Computed values

Within DFT-r2SCAN, KTi2CO2 [No. 194] is found to have a total magnetic moment per atom of 0.00 μB per atom.

Li7Ag2As3 [No. 9] was studied in r2SCAN+rVV10, where its bulk elastic modulus equals 53 GPa.

Na2SbAsO6 [No. 74] was studied in DFT-r2SCAN, where its total magnetic moment per atom equals 0.00 μB per atom.

Nd2Ti3O9 [No. 8] was studied in DFT-HSE06 (remark: 4f levels left out), where its calculated VBM–CBM gap equals 3.86 eV.